With HSE, we obtain for orthorhombic SnGe (No. 36) a calculated band gap of 0.00 eV. With r²SCAN, we obtain for triclinic Na2InSbI5Br (No. 1) a directionally averaged hole effective mass (harmonic mean) of 0.315 m_0, a maximum phonon frequency at Γ (simulation cell) of 155.5 cm^-1 and a mixing energy relative to Na2InSbI6 and Na2InSbBr6 in the R3 structure of 5.031 meV/atom. With r²SCAN, we obtain for trigonal IrPt2Al2 (No. 164) (under 10 GPa) (remark: without LO-TO splitting) a top zone-centre optical mode of 389 cm^-1. Calculations on GdFe2Si2 (I4/mmm) with PBEsol+U yield a magnetic moment per atom of 0.00 μB/atom. Calculations on rhombohedral Sr3W2O9 (No. 166) with r²SCAN yield an electron effective mass m* of 0.79 m_0. With r²SCAN, we obtain for trigonal Cd3HgS4 (No. 156) a frequency of the lowest Γ-point optical mode (negative values denote imaginary frequencies) of 24.88 cm^-1, an orientation-averaged phonon thermal conductivity at 300 K of 3.001 W/mK, a basal-plane (⊥ c) lattice thermal conductivity at T = 300 K of 3.596 W/mK, a lattice thermal conductivity κL along c at 300 K of 1.813 W/mK and an average lattice thermal conductivity of the isotopically pure crystal at 300 K of 3.077 W/mK. With DFT-LDA, we obtain for rhombohedral CdMn2SnO6 (No. 146) a calculated band gap of 0.62 eV. With r²SCAN+SOC, we obtain for Cs3Au2I (Immm) a V/N of 51.9 Å³/atom. Calculations on 1T-NbTe2 (No. 164) (under 1 GPa) with r²SCAN yield a DOS near EF (about ±0.2 eV) of 0.618 states/eV per atom and a Fermi velocity averaged over the Fermi surface of 4.652 10⁵ m/s. Calculations on trigonal Ti2Mo2S5Se3 (No. 156) (under +1.12% shear between [11-20] and [1-100]) with rVV10 (remark: without LO-TO splitting) yield a top zone-centre optical mode of 413 cm^-1. With r²SCAN, we obtain for rhombohedral CsAuF6 (No. 148) (-2% biaxial strain parallel to (10-10)) a frequency of the lowest Γ-point optical mode (negative values denote imaginary frequencies) of 63.94 cm^-1, a direction-averaged optical dielectric constant of 2.486 and a directionally averaged long-wavelength refractive index of 1.577. With r²SCAN, we obtain for rhombohedral Sn2Si3C4Ge (No. 160) (remark: without LO-TO splitting) a top zone-centre optical mode of 813 cm^-1. With DFT-LDA, we obtain for orthorhombic TlInS (No. 63) (-1.6% biaxial strain parallel to (001)) a V/N of 24.9 Å³/atom. With LDA (VWN), we obtain for trigonal BeCd2Se3 (No. 156) an electron effective mass m* of 0.09 m_0. In experiments on ZnTiO3 (R-3), the density is 5.16 g/cm³. Calculations on ZnTiO3 (Pnma) with r²SCAN yield a density ρ of 5.403 g/cm^3, an average nearest-neighbour interatomic distance of 1.967 Å, a unit-cell edge length a of 5.197 Å, a unit-cell parameter b of 7.491 Å, a lattice parameter c of 5.091 Å and a ⟨dNN⟩ (Ti site, 6-fold coordination) of 1.963 Å. Calculations on monoclinic RhCuTe4 (No. 10) (+1.6% axial strain in the [100] direction) with HSEsol yield a calculated band gap of 0.00 eV. Calculations on monoclinic CdPb2I6 (No. 12) with HSE yield a calculated band gap of 2.77 eV. Calculations on rhombohedral Sc2MgSe4 (No. 160) with GGA-PBEsol yield a static εr of 20.5. Calculations on Na2Tl3Br5 (C2/m) with evGW0@r²SCAN yield a calculated band gap of 4.31 eV. With HSE, we obtain for tetragonal SrGaN (No. 129) (ε = -3% along [100], all other strain components zero) a calculated band gap of 0.00 eV. Calculations on tetragonal CaPd3B (No. 99) with GGA-PBEsol yield a DOS near EF (about ±0.2 eV) of 0.377 states/eV per atom, a Voigt–Reuss–Hill shear modulus of 26.85 GPa, a Hill Young's modulus EH of 75.75 GPa, a C11 of 202.5 GPa, a C12 of 102.8 GPa and a C13 of 115.7 GPa. With GGA-PBEsol, we obtain for trigonal Rb2HfF6 (No. 164) a frequency of the lowest Γ-point optical mode (negative values denote imaginary frequencies) of 19.24 cm^-1, a direction-averaged optical dielectric constant of 2.224, a directionally averaged long-wavelength refractive index of 1.491 and an optical birefringence (extraordinary minus ordinary) of -0.018. With r²SCAN, we obtain for monoclinic Li4AgAu3O4 (No. 12) a V/N of 12.5 Å³/atom. With r²SCAN, we obtain for trigonal MgZn2S2Se (No. 156) an electron effective mass m* of 0.19 m_0.